With DFT-r2SCAN, we obtain for a B-on-Si substitution (B_{Si}) (site 6 of 11) in SnSi11 (Pm, No. 6) (1 of 22 replaced) a substitution energy of 0.95 eV.
With DFT-r2SCAN, we obtain for a Se-on-N substitution (Se_{N}) (site 3 of 3) in Y2C3N6 (C2/m, No. 12) (1 of 18 replaced) a substitution energy of 3.93 eV.